Task: estimate the r2SCAN+rVV10 result for the reaction N-H* + Ru(cymene)(chd) → N-Ru(cymene)(chd·H)* (Ru(cymene)(chd) = (1,3-cyclohexadiene)(p-cymene)ruthenium) on a-Si3N4 slab terminated by NH2 (4.3 nm⁻²) and NH (4.3 nm⁻²) (surface cell area 1.16 nm²) (remark: this method missed its lab check on barriers; a lower path may exist; crowded by its periodic images; its edge-sharing tetrahedra may be unusually reactive; one patch of a glass that a learned potential made; the slab has a lower form).
Answer: reaction barrier from the adsorbed state 1.67 eV and transition-state energy relative to the separated reactants 0.63 eV

Task: estimate the ωB97M-V//ωB97X-D3(BJ) result for dissociative electron attachment to gas-phase MoCl5(SH) forming SH⁻ and MoCl5 (remark: not checked against measurements; far from the other functionals).
Answer: thermochemical reaction threshold ΔE(0 K) -1.82 eV

Q: What does HSE06 give for Li on Zn's site next to a vacancy of In in InGaZnO4 (space group P2/m) (with its cations ordered, on the In site with 6 O neighbours at a mean 2.19 Å, net spin 2 μB at charge -2 and 1 μB at charge -3) (remark: one charge is never the lowest (negative U); the pair isn't bound at some charges)?
A: The mass-weighted displacement ΔQ between charge states -2 and -3 is 2.96 amu^½ Å and the peak atomic displacement for the -2/-3 charge-state pair is 0.18 Å.

Task: estimate the r2SCAN + Boltzmann transport with electron-phonon scattering result for hexagonal tungsten carbide (remark: this method missed its lab check).
Answer: phonon-limited electrical resistivity along a at 295 K 12.7 μΩ cm, ρph along the c axis at 295 K 12.5 μΩ cm, phonon-limited electrical resistivity at 295 K from the direction-averaged conductivity 12.6 μΩ cm and phonon-limited electron mean free path at 295 K, calculated as ρλ divided by the phonon-limited resistivity 22.4 nm